Calculated properties

Sr2NF [#166] by r²SCAN+rVV10 → formation energy per atom -2.13 eV/atom
NaMn2SbTe [#1] by r²SCAN+rVV10 → formation energy per atom -0.51 eV/atom
AsCl9 [#15] by r²SCAN+D3 → magnetic moment 0.00 μ_B/atom
LaNi2Ge2 [#139], nonmagnetic calculation by r²SCAN → cell volume per atom 17.3 Å3/atom
TaIr [#123] by GGA-PBE → magnetic moment 0.00 μ_B/atom
K2Al2As2O7 [#8] by r²SCAN+rVV10 → magnetic moment 0.00 μ_B/atom
Sr2FeO4 [#139], transition: Curie by PBE linear response, mean field → MFA Curie temperature from linear-response J_ij 986 K
Cs2BiInI6 [#87] by r²SCAN → crystal density 4.56 g/cm3, E_compound − E_competing phases 26 meV/atom, cohesive energy E_c 2.42 eV/atom